crystal; space group; functional; onset of direct absorption at 1 per μm [eV]; theoretical onset above band gap [eV]; onset of direct absorption at 10 per μm [eV]; direct absorption at 589 nm [per μm]; efficiency of an ideal solar cell 0.5 μm thick by direct absorption [%]
K2Ge(OH)6; R-3; r2SCAN shifted to the HSE06 gap; 6.40; 0.14; 7.52; 0.00; 0.0
PbFCl-type EuBrF; #129; r2SCAN shifted to the HSE06 gap; 3.43; 0.15; 4.37; 0.00; 1.5
Li3CrH2O2; #65; r2SCAN shifted to the HSE06 gap; 4.60; 0.37; 5.00; 0.00; 0.0
K3Ir2H9; #194; r2SCAN shifted to the HSE06 gap; 3.60; 0.09; 5.51; 0.00; 0.9
Cs2RbMn2Br7; #139; r2SCAN+U+rVV10 shifted to the HSE06 gap; 4.82; 0.38; 5.07; 0.00; 0.0
PbTaF7; #11; r2SCAN shifted to the HSE06 gap+SOC; 6.75; 0.33; 6.75; 0.00; 0.0
Fe2O2(TeO3); #14; r2SCAN+U shifted to the HSE06 gap; 3.56; 0.16; 3.65; 0.00; 1.0
Rb2LiGaF6; #166; r2SCAN shifted to the HSE06 gap; 9.15; 0.26; 9.61; 0.00; 0.0
Cs2HgBr4; P21/c; r2SCAN+rVV10 shifted to the HSE06 gap; 3.69; 0.03; 4.07; 0.00; 0.6
YBiO2Br2; #99; r2SCAN shifted to the HSE06 gap+SOC; 3.43; 0.44; 3.92; 0.00; 1.4
KTeO2F; #14; r2SCAN shifted to the HSE06 gap; 5.03; 0.01; 5.13; 0.00; 0.0
Ta2O3(TeO3)2; #14; r2SCAN shifted to the HSE06 gap; 4.80; 0.10; 4.99; 0.00; 0.0
Ge(IO3)4; #2; r2SCAN+rVV10 shifted to the HSE06 gap; 4.54; 0.25; 4.85; 0.00; 0.0
RbUO3Br; #11; r2SCAN shifted to the HSE06 gap; 3.66; 0.09; 3.83; 0.00; 0.7
C9H14O6; #4; r2SCAN+rVV10 shifted to the HSE06 gap; 6.51; 0.53; 7.30; 0.00; 0.0
Y4Si2O7S3; #141; r2SCAN shifted to the HSE06 gap; 3.93; 0.40; 4.34; 0.00; 0.1